DFT results

| Compound | Space group | Theory | Mean energy of a set of vacancies [eV] |
|---|---|---|---|
| Fe3Ge | Pm-3m | r2SCAN | 1.54 |
| Mn₃Fe₁₃ | Amm2, orthorhombic | r2SCAN | 1.61 |